DFT results

compound; symmetry; theory; remark; formation energy per atom [eV/atom]
SrCu3; R-3m; PBEsol+D3; doubtful: it includes the strain energy of another functional's geometry; 0.07
MgYAuCu; F-43m; SevenNet-0 (machine-learned potential); -; -0.49
VSnS4; Pmn21; rVV10; -; -0.66
CaPd4P2; P42/mnm; r2SCAN+D3(BJ); -; -0.81
VMn5Ga4; P4/mmm; DFT (PBEsol); -; -0.14
Cs4Rb4ZnHgBi4; C2/m; r2SCAN+SOC; -; -0.52
La2Zn4Ge2CN; C2/m; optPBE-vdW; -; -0.36
Cd2Zn2S3Te; R3m; PET-OMat-S (machine-learned potential); -; -0.59
Nb2MoSe6; C2/m; PET-OMAD-S (machine-learned potential); doubtful: it includes the strain energy of another functional's geometry; -0.77
WCo8; I4/mmm; r2SCAN+rVV10; doubtful: it includes the strain energy of another functional's geometry; 0.12
Ni15Sn4Sb; P4/mmm; HSE06 hybrid DFT; -; -0.17
LaYCu2Hf4N8; Amm2; vdW-DF3-opt2; doubtful: it includes the strain energy of another functional's geometry; -1.54